Simulation summary

[RPBE//rev-vdW-DF2] the reaction Ru(cymene)(chd)* → Ru(cymene)* + chd* on Ru(0001) precovered with 5.7 NH per nm², 1.59 nm² cell, chd: 1,3-cyclohexadiene, cymene: p-cymene (remark: the barrier may be too high, as the path starts above the reactants' lowest state; the clean surface's value is doubtful; it binds differently on the clean surface): energy of the transition state less that on the clean surface, both relative to the gas = 2.06 eV
[optB88-vdW//rev-vdW-DF2] reaction Rh(MeCp)(chd)* → Rh(cyclo[CH2CHCHCHCHCH])(MeCp)* + H* on Rh(211) precovered with 7.9 O per nm², 1.78 nm² cell, chd: 1,3-cyclohexadiene (remark: the same calculation in rev-vdW-DF2 missed its lab check on clean surfaces' barriers; the surface itself rearranges; the layer rearranges into a higher form than its reference, and a lower one may exist; it binds differently on the clean surface; the clean surface's value is doubtful): energy of the transition state less that on the clean surface, both relative to the gas = 2.84 eV
[optB88-vdW//rev-vdW-DF2] reaction HCOOH* → HCO* + OH* on Ir(211) precovered with 1.6 (MeCp) per nm², 1.82 nm² cell (remark: the same calculation in rev-vdW-DF2 missed its lab check on clean surfaces' barriers; the clean surface's cell may differ in width): energy of the transition state less that on the clean surface, both relative to the gas = -0.02 eV